DFT results

Ge1 O6 Se2 (Pa-3), As at the Se position (As_Se) by the study of a defect (r2SCAN+rVV10, against HSE06's band edges, with one trapped carrier's self-interaction removed) => dopant's formation energy in mid-gap 0.88 eV